Simulation summary

formula	space group	system	method	result
dicobalt germanide (Co₂Ge)	Pnma	(210)-oriented surface	r2SCAN meta-GGA	E_ad of H using r²SCAN -0.52 eV; E_ad of N using r²SCAN -0.09 eV; r²SCAN adsorption energy difference ΔE_H* − ΔE_N* -0.43 eV
BeMgSi₂P₄	I-4	-	an optimally tuned hybrid	calculated E_gap 2.13 eV
AgBiMo2O8	C2/m	-	r2SCAN+rVV10	CBM effective mass 1.71 m₀
Ti₇GaN₈	Fm-3m	-	r2SCAN meta-GGA	density 5.65 g cm⁻³; energy above the convex hull of competing phases 128 meV/atom; E_coh 6.27 eV atom⁻¹; density of states at the Fermi level 0.45 per eV per atom